Simulation summary

At the PBEsol on r2SCAN geometries level, the mean line of the regular Zr atoms 3 to 5.5 Å from the metal in the orthorhombic Hf0.5Zr0.5O2 in a stack of Hf<sub>0.5</sub>Zr<sub>0.5</sub>O<sub>2</sub> (orthorhombic) between two W(001) contacts (remark: one small model of the interface) shows a σ of the initial-state Zr 3d core-level shifts over atoms of 0.31 eV.

At the PBEsol on HSE06 geometries level, the mean line of the regular Zr atoms inside the orthorhombic Hf0.5Zr0.5O2 in a stack of (100)-oriented orthorhombic Hf<sub>0.5</sub>Zr<sub>0.5</sub>O<sub>2</sub> on amorphous SiO<sub>2</sub> (remark: one small model of the interface; the alloy is an ordered stand-in) shows a σ of the initial-state Zr 3d core-level shifts over atoms of 0.07 eV.